First-principles data

Calculations on La2Pt3GaGe4 (space group P-4m2) with r2SCAN meta-GGA yield an interband ε2 (0.5 eV) of 59, an interband ε2 (0.75 eV) of 30, an interband ε2 (1 eV) of 21, an interband ε2 (1.25 eV) of 21, an interband ε2 (1.5 eV) of 19 and an interband ε2 (2 eV) of 18.
Calculations on Ca2RhCu (space group Amm2) with r2SCAN meta-GGA yield an interband ε2 (3 eV) of 8.9 and an interband ε2 (5 eV) of 3.3.
With r2SCAN meta-GGA, we obtain for PrCuGe2 (space group Cmcm) an interband ε2 (3 eV) of 14 and an interband ε2 (5 eV) of 9.0.
With r2SCAN meta-GGA, we obtain for La2ZnSi3 (space group Fmmm) an interband ε2 (0.5 eV) of 60, an interband ε2 (0.75 eV) of 45, an interband ε2 (1 eV) of 33, an interband ε2 (1.25 eV) of 28, an interband ε2 (1.5 eV) of 26 and an interband ε2 (2 eV) of 13.
Calculations on CoAl12 (space group Im-3) with r2SCAN meta-GGA yield an interband ε2 (0.5 eV) of 138, an interband ε2 (0.75 eV) of 80, an interband ε2 (1 eV) of 71, an interband ε2 (1.25 eV) of 74, an interband ε2 (1.5 eV) of 79 and an interband ε2 (2 eV) of 41.
Calculations on Hf2Se3 (space group P2_1/m) with r2SCAN meta-GGA yield an interband ε2 (3 eV) of 6.5 and an interband ε2 (5 eV) of 6.6.
With r2SCAN meta-GGA, we obtain for La5Pd2Al (space group I4/mcm) an interband ε2 (0.5 eV) of 111, an interband ε2 (0.75 eV) of 74, an interband ε2 (1 eV) of 47, an interband ε2 (1.25 eV) of 37, an interband ε2 (1.5 eV) of 29 and an interband ε2 (2 eV) of 18.
With r2SCAN meta-GGA, we obtain for La2Pt3InGa4 (space group P-4m2) an interband ε2 (3 eV) of 9.4 and an interband ε2 (5 eV) of 8.2.
Calculations on La2Cu2Si3 (space group Cmcm) with r2SCAN meta-GGA yield an interband ε2 (3 eV) of 15 and an interband ε2 (5 eV) of 9.8.
With r2SCAN meta-GGA, we obtain for LaMgPd4Ga2 (space group R-3m) an interband ε2 (0.5 eV) of 105, an interband ε2 (0.75 eV) of 53, an interband ε2 (1 eV) of 42, an interband ε2 (1.25 eV) of 28, an interband ε2 (1.5 eV) of 15 and an interband ε2 (2 eV) of 8.8.
With r2SCAN+rVV10, we obtain for Ba2GaAsN (space group P2_1/m) an interband ε2 (3 eV) of 7.9 and an interband ε2 (5 eV) of 6.6.
Calculations on Mn3Sn2Se2 (space group R-3m) with r2SCAN meta-GGA yield an interband ε2 (3 eV) of 12 and an interband ε2 (5 eV) of 8.0.
With r2SCAN meta-GGA, we obtain for La2Au4Ge3Bi (space group P-4m2) an interband ε2 (3 eV) of 14 and an interband ε2 (5 eV) of 7.5.
Calculations on Ni2IrCu2Zn2 (space group C2/m) with r2SCAN meta-GGA yield an interband ε2 (0.5 eV) of 90, an interband ε2 (0.75 eV) of 55, an interband ε2 (1 eV) of 41, an interband ε2 (1.25 eV) of 39, an interband ε2 (1.5 eV) of 36 and an interband ε2 (2 eV) of 23.
With r2SCAN meta-GGA, we obtain for WNi2Pt6 (space group C2/m) an interband ε2 (0.5 eV) of 139, an interband ε2 (0.75 eV) of 107, an interband ε2 (1 eV) of 84, an interband ε2 (1.25 eV) of 57, an interband ε2 (1.5 eV) of 48 and an interband ε2 (2 eV) of 35.
With r2SCAN meta-GGA, we obtain for W2AlSi3 (space group P4mm) an interband ε2 (3 eV) of 17 and an interband ε2 (5 eV) of 25.
With r2SCAN meta-GGA, we obtain for Ta2Ru3Pd3 (space group Pmmm) an interband ε2 (3 eV) of 29 and an interband ε2 (5 eV) of 10.
With r2SCAN meta-GGA, we obtain for ZrFeZn4 (space group F-43m) an interband ε2 (0.5 eV) of 78, an interband ε2 (0.75 eV) of 64, an interband ε2 (1 eV) of 54, an interband ε2 (1.25 eV) of 43, an interband ε2 (1.5 eV) of 32 and an interband ε2 (2 eV) of 22.
With r2SCAN meta-GGA, we obtain for Ca8AsP5 (space group I-4) an interband ε2 (3 eV) of 7.8 and an interband ε2 (5 eV) of 8.1.
With r2SCAN meta-GGA, we obtain for BaAg2Sn2 (space group I4/mmm) an interband ε2 (3 eV) of 7.9 and an interband ε2 (5 eV) of 5.8.
Calculations on Nb5Sb4 (space group I4/m) with r2SCAN meta-GGA yield an interband ε2 (3 eV) of 17 and an interband ε2 (5 eV) of 12.
Calculations on LaIn3Bi2 (space group C2/c) with r2SCAN+rVV10 yield an interband ε2 (0.5 eV) of 122, an interband ε2 (0.75 eV) of 85, an interband ε2 (1 eV) of 60, an interband ε2 (1.25 eV) of 49, an interband ε2 (1.5 eV) of 42 and an interband ε2 (2 eV) of 25.
Calculations on Y3Rh4In7 (space group C2/m) with r2SCAN meta-GGA yield an interband ε2 (0.5 eV) of 83, an interband ε2 (0.75 eV) of 54, an interband ε2 (1 eV) of 39, an interband ε2 (1.25 eV) of 37, an interband ε2 (1.5 eV) of 24 and an interband ε2 (2 eV) of 19.
Calculations on Hf4InSn (space group Cmmm) with r2SCAN meta-GGA yield an interband ε2 (3 eV) of 21 and an interband ε2 (5 eV) of 12.
With r2SCAN meta-GGA, we obtain for Nb6Mo5Cu (space group Immm) an interband ε2 (3 eV) of 21 and an interband ε2 (5 eV) of 16.
With r2SCAN meta-GGA, we obtain for La2Au5Zn5 (space group Pmmm) an interband ε2 (3 eV) of 6.2 and an interband ε2 (5 eV) of 7.3.
With r2SCAN meta-GGA, we obtain for NbNi3Si2 (space group C2/m) an interband ε2 (0.5 eV) of 67, an interband ε2 (0.75 eV) of 43, an interband ε2 (1 eV) of 33, an interband ε2 (1.25 eV) of 26, an interband ε2 (1.5 eV) of 23 and an interband ε2 (2 eV) of 20.
With r2SCAN meta-GGA, we obtain for Mo3Rh4 (space group Immm) an interband ε2 (0.5 eV) of 103, an interband ε2 (0.75 eV) of 65, an interband ε2 (1 eV) of 63, an interband ε2 (1.25 eV) of 52, an interband ε2 (1.5 eV) of 54 and an interband ε2 (2 eV) of 41.
Calculations on VSn2 (space group Fddd) with r2SCAN meta-GGA yield an interband ε2 (3 eV) of 23 and an interband ε2 (5 eV) of 12.
With r2SCAN meta-GGA, we obtain for AgAu2Cd4 (space group R-3m) an interband ε2 (3 eV) of 11 and an interband ε2 (5 eV) of 2.8.
With r2SCAN meta-GGA, we obtain for Heusler UNi2Sn an interband ε2 (3 eV) of 12 and an interband ε2 (5 eV) of 13.
Calculations on LaScC (space group Pmmn) with r2SCAN+rVV10 yield an interband ε2 (3 eV) of 11 and an interband ε2 (5 eV) of 6.0.